First-principles data

HSE03+SOC gives the (11-20) surface of GaAl3PSb3 (R3m) (d_slab = 10.6 Å) (remark: doubtful: this k-mesh is coarse for a metal) an electron affinity χ of 4.2 eV.

HSE12s predicts that the (010) surface of PbCd2SeTe2 (Cm) (6.8 Å film) has an electron affinity χ of 3.6 eV.

DFT-PBEsol gives the (0001) surface of Ba2NiF6 (P-3m1) (d_slab = 9.0 Å) an electron affinity χ of 2.2 eV.

DFT-r2SCAN predicts that a (100) slab of LaVO3 (roughly 8 angstroms thick) (remark: not the ground state) has an electron affinity χ of 3.3 eV.

r²SCAN+D3(BJ)-ATM predicts that the (100) surface of Na2CdTiO4 (I-4) (d_slab = 12.7 Å) has an electron affinity χ of 3.3 eV.

SCAN predicts that the (110) surface of β-cristobalite-type GeO2 (I-42d) (d_slab = 9.0 Å) has an electron affinity χ of 5.7 eV.

HISS gives the (110) surface of Ga2NP (Pmc21) (d_slab = 12.1 Å) an electron affinity χ of 3.6 eV.

HISS predicts that a sheet of VNICl3 has an electron affinity χ of 4.7 eV.